First-principles data

DLPNO-CCSD(T)/CBS//B3LYP-D4 plus ωB97M-V/SMD solvation run on Si-O bond breaking by H₃PO₄(aq) in SiO₂ modeled as a Si(OSiH₃)F₂-OSiH₃ cluster, 3 further explicit waters, etchant at 1 mol/L, associative path (remark: this method missed its lab check) finished: Gibbs energy of the reactant complex relative to the separated reactants (25 °C) = 35.0 kJ/mol, Gibbs energy of the first intermediate relative to the separated reactants (adduct, 25 °C) = 54.0 kJ/mol, Gibbs energy of the second intermediate relative to the separated reactants (adduct, 25 °C) = 67.6 kJ/mol, Gibbs energy of the third transition state relative to the separated reactants (Si-O breaks, 25 °C) = 71.8 kJ/mol, Gibbs energy of the product complex relative to the separated reactants (25 °C) = 57.0 kJ/mol
PBEsol + Boltzmann transport run on D019 MoIr₃ (remark: the same calculation in r2SCAN missed its lab check) finished: phonon-limited resistivity at 295 K (along a) = 13.5 μΩ cm, phonon-limited resistivity at 295 K (along c) = 13.2 μΩ cm, phonon-limited resistivity at 295 K (averaged over directions) = 13.4 μΩ cm
HSE06 + transition-state theory with r2SCAN prefactors run on interstitial hydrogen in amorphous gallium zinc oxide (Ga:Zn = 1:2), mean over samples (remark: a learned potential made the glass; the activation energy is too high, to judge by measurements) finished: log10 of the defect's diffusivity in cm²/s (charge +1, at 100 °C) = -19.4, log10 of the defect's diffusivity in cm²/s (charge +1, at 200 °C) = -15.6, log10 of the defect's diffusivity in cm²/s (charge +1, at 300 °C) = -13.1, log10 of the defect's diffusivity in cm²/s (charge +1, at 400 °C) = -11.4
harmonic transition-state theory on rev-vdW-DF2 run on CH₂CN* → CHCN* + H* on Co(0001) (remark: this method missed its lab check on barriers) finished: log10 of the forward rate constant in s⁻¹ (200 °C) = 5.2, log10 of the forward rate constant in s⁻¹ (300 °C) = 6.6, log10 of the forward rate constant in s⁻¹ (400 °C) = 7.6, log10 of the backward rate constant in s⁻¹ (300 °C, per site at unit coverages) = 7.0
r2SCAN+rVV10//rev-vdW-DF2 run on AlH2(N(CH3)2) adsorbed on Al/Sc-terminated Al3Sc(111) (remark: the same calculation in rev-vdW-DF2 missed its lab check on binding energies) finished: harmonic free energy of adsorption at 10 Pa (200 °C) = -0.80 eV, harmonic free energy of adsorption at 10 Pa (300 °C) = -0.52 eV, harmonic free energy of adsorption at 10 Pa (400 °C) = -0.25 eV
r2SCAN run on amorphous In-Ga-Zn oxide (In:Ga:Zn = 1:3:6), O atom (of a hydroxyl; neighbours Zn at 2.02 Å (which has 4 O), In at 2.20 Å (6 O), In at 2.26 Å (6 O); H at 1.002 Å; 1.0 Å from the defect) at interstitial H (charge -1; as a hydroxyl; nearest metals Zn at 2.4 Å, Zn at 2.7 Å, In at 2.7 Å, In at 2.7 Å and In at 2.8 Å) (remark: not checked against measurements; a learned potential made the glass; metals trap two of the electrons, and in HSE06 such forms are almost never as stable as charge +1; includes a lasting rearrangement of the glass; without the cell's charged background, about 0.2 eV higher per unit of positive charge; with the core hole its sign may differ) finished: initial-state O 1s binding-energy shift (relative to its element's mean in the defect-free film) = 0.23 eV, initial-state O 1s binding-energy shift (relative to the same atom without the defect) = 0.57 eV
r2SCAN+rVV10 run on wurtzite GaN alloyed with Sc at 41.7% of cation sites, where Sc-containing and Sc-free basal cation planes alternate, stress-free, Ga28Sc20N48 cell finished: volume per cation site = 25.08 Å³, c/a ratio = 1.574, mean internal parameter u = 0.3862
r2SCAN-D4//ωB97X-D3(BJ) run on gaseous CrI3, name: chromium triiodide (remark: not checked against measurements) finished: adiabatic ionization energy (the cation is rearranged) = 9.27 eV, adiabatic electron affinity = 3.59 eV
r2SCAN+rVV10 run on AlN(101̄0) passivated with one NH₂ group per top-layer Al and one H atom per top-layer N, reaction N-AlMe2* + H → N-AlMe(CH2)* + H2 (hydrogen abstraction by a radical; following N-H* + AlMe3 → N-AlMe2* + CH4; the grafted Al is bonded to one N and one NH2 of the surface), 0.93 nm² cell finished: highest occupied level of the slab (before the step, relative to vacuum) = -5.53 eV, lowest unoccupied level of the slab (before the step, relative to vacuum) = -1.35 eV, change in the cell's outward dipole (at the transition state, from the surface before the step) = -0.11 e Å
HSE06 + Boltzmann transport with a constant mean free path run on CsCl-type LaAg [No. 221], r2SCAN structure (remark: the same calculation in r2SCAN missed its lab check; the lattice has imaginary phonons at 295 K in one or more functionals) finished: ordinary weak-field Hall coefficient at 295 K (negative if electron-like) = 1.70 ×10⁻¹⁰ m³/C
r2SCAN+rVV10 run on hydroxylated anatase TiO₂(001) at 4.7 terminal OH per 100 Å² after adsorbing 4.7 HF per 100 Å², 1.28 nm² cell (remark: a rebuilt layer, which a real surface needn't reach; from a provisional projection) finished: mean H-O ICOHP (added H bonded to 1 O) = -9.11 eV, mean H-O bond order ICOBI (added H bonded to 1 O) = 0.74
transition-state theory on rev-vdW-DF2//r2SCAN+rVV10 run on bare WC(0001), ending in W, etch step CH3F(g) → CH2 (on 3 W) + F (on 1 W) + H (on 3 W) (CH3F breaking its C-F bond), 0.88 nm² cell (remark: not checked against measurements; the saddle may be that of another motion) finished: log10 of the rate of crossing the barrier in s⁻¹ (from the gas at 1 Torr, per free site, 25 °C) = -3.7, log10 of the rate of crossing the barrier in s⁻¹ (from the gas at 1 Torr, per free site, 250 °C) = -1.3, log10 of the rate of crossing the barrier in s⁻¹ (from the gas at 1 Torr, per free site, 600 °C) = 0.2, log10 of the rate constant of crossing the barrier in s⁻¹ (from the adsorbed state, 25 °C) = 1.4, log10 of the rate constant of crossing the barrier in s⁻¹ (from the adsorbed state, 250 °C) = 5.9, log10 of the rate constant of crossing the barrier in s⁻¹ (from the adsorbed state, 600 °C) = 8.4
HSE06 on r2SCAN geometries run on cubic SiC [No. 216], thallium at a substitutional silicon site at the extrinsic stacking fault on the (111) plane, charge -1 (remark: not checked against measurements) finished: segregation energy (on the site nearest the fault plane, negative if bound, from the side of the polar fault on which the guest's energy is lower) = 0.134 eV, segregation energy (on the lowest site near the fault, negative if bound, from the side of the polar fault on which the guest's energy is lower) = -0.024 eV
r2SCAN+rVV10 run on two-dimensional SnTe monolayer with the SnS-type lattice, at -1% biaxial strain, relaxed from a polar start (remark: not checked against measurements) finished: 2D stress along the armchair axis (positive if tensile) = -0.45 N/m, 2D stress along the zigzag axis (positive if tensile) = -0.65 N/m
r2SCAN with semicore states run on a-In–Ga–Zn–O with cation ratio In:Ga:Zn = 5:1:6, Zn atom (bonded to 4 O at 1.96 to 2.05 Å), defect-free, quenched sample 3 (remark: such values missed their lab check; a learned potential made the glass) finished: quadrupole coupling C_Q of ⁶⁷Zn = 12.8 MHz
PBEsol + Landauer transport run on Ir/B/Ir sandwich with fcc (111) leads and an B coverage of 3.5 atoms/nm², listed from the bottom up, close-packed rows parallel, the two leads aligned (remark: the same calculation in r2SCAN missed its lab check on sharp joins of pure metals; an idealized interface) finished: specific resistance = 0.140 fΩ m², mean electron reflection probability = 21.0 %, Landauer conductance per area = 1.497 ×10¹⁵ S/m²
LC-ωPBE-D3(BJ)/SMD//B3LYP-D4 run on Sn–N bond scission in Sn(OH)₃-NHSn(OH)₃ (oxidized Sn nitride surface cluster) by aqueous HF in the presence of H₃O⁺, 3 further explicit waters, etchant at 1 mol/L, its parts already together, a path on which the metal first binds the new group (remark: this method missed its lab check; the change with temperature is unreliable; the metal has fewer neighbors than in many solids, so may react far more easily than its film; the metal may hold too few waters; ωB97M-V's barriers on metals are below measured ones; forms with a further bridge, which can be much lower, were left out) finished: log10 of the Eyring rate per bond in s⁻¹ (80 °C, 1 mol/L of preassociated etchant) = 0.5
ωB97M-V//ωB97X-D3(BJ) run on Ta + NH₂⁻ dissociation channel of gaseous Ta(NH₂)⁻ (remark: not checked against measurements; an atom's spin-orbit lowering may be too small) finished: dissociation energy at 0 K = 3.35 eV
rev-vdW-DF2 run on an adlayer of atomic Br on Si-terminated tetragonal WSi2(112), 1.24 nm² cell (remark: the surface itself rearranges; may be far too high, as forms that rebuild the surface were set aside) finished: work function (10.5 per nm²) = 5.43 eV, mean Bader charge per adsorbate (10.5 per nm²) = -0.56 e
r2SCAN+rVV10 run on clean (110) surface of tungsten, reaction Mo(cht)(CO)3 → C10H7MoO3* + H* (by C-H scission; Mo(cht)(CO)3 = tricarbonyl(cycloheptatriene)molybdenum) at a full inhibitor layer of acetylacetone (enol) (bound by Hacac → C5H7O2* + ½ H2; 2.7 per nm²), 1.48 nm² cell finished: reacting C-H distance at the transition state = 1.92 Å, reacting H-W distance at the transition state = 1.90 Å, reacting C-W distance at the transition state = 3.03 Å
B3LYP-D4/C-PCM with no outer waters run on [Ce(C₂H₅O₇P₂)(OH)(H₂O)₅]- (solvent: water), square antiprismatic, doublet, ligand bound by 2 phosphoryl O, protonated at alcohol O and phosphoryl O; ligand, in any protonation state: 1-hydroxyethane-1,1-diphosphonate finished: highest harmonic wavenumber = 3839 cm-1
HSE06 on r2SCAN geometries run on amorphous InGaZnO4 of low density (4.75 g/cm³), O atom (bonded to 1 In and 2 Ga; 3.08 Å from the defect) at an O vacancy (charge 0; the missing O was bonded to 1 In, 1 Ga and 1 Zn; nearest metals In at 1.7 Å, Ga at 1.7 Å, Zn at 2.4 Å, Ga at 3.0 Å and Zn at 3.7 Å) (remark: such values missed their lab check; a learned potential made the glass) finished: quadrupole coupling C_Q of ¹⁷O = 4.88 MHz
RPBE//rev-vdW-DF2 run on Ru(cyclo[CCHCHCHCH]) adsorbed on Ru(0001) precovered with 3.9 CN per nm², 1.02 nm² cell (remark: the same calculation in rev-vdW-DF2 missed its lab check on clean surfaces; it binds differently on the clean surface) finished: change in adsorption energy from the clean surface (positive if weaker) = -0.28 eV
r2SCAN+rVV10 run on a-C:H with 36 at.% H (modeled as C₉₆H₅₄), one Ne atom, at one cell's lowest site, centred 2.38 Å from the nearest atom of the undisturbed glass, closest contact Ne to H 2.43 Å, at rest (remark: the glass is a bond-switching model) finished: harmonic wavenumber of the guest with the glass held still (highest mode) = 160 cm-1, harmonic wavenumber of the guest with the glass held still (2nd highest mode) = 90 cm-1, harmonic wavenumber of the guest with the glass held still (3rd highest mode) = 60 cm-1